Computed values

a shorted capacitor of wurtzite AlN (0001) between W(110) electrodes (8 cation planes thick, bcc W strained to fit the film, abrupt single-domain model, polarized from bottom to top, with one N vacancy in the layer of cation plane 3 from the bottom, one per 42 Å², neutral cell, planes counted from the interface that the polarization points away from) was studied in r2SCAN+rVV10 (remark: not checked against measurements), where its DOS at the Fermi level in cation layer 7 equals 0.0036 per eV per cation and its DOS at the Fermi level in cation layer 8 equals 0.020 per eV per cation. a zero-bias junction of FE Hf₀.₅Zr₀.₅O₂(001) (Pca2_1) with Ti-terminated TiN(111) on both sides (8 cation planes thick, ordered alloy, rock-salt TiN strained to fit the film, abrupt single-domain model, polarization counted from cubic fluorite, polarized from bottom to top, with one added O atom in the top electrode, one per 79 Å², neutral cell, planes counted from the interface that the polarization points away from) was studied in r2SCAN+rVV10 (remark: not checked against measurements; an electrode reconstructed; the defect may be spread over several sites; the film became distorted at an interface), where its DOS at the Fermi level in cation layer 7 equals 0.055 per eV per cation and its DOS at the Fermi level in cation layer 8 equals 0.26 per eV per cation.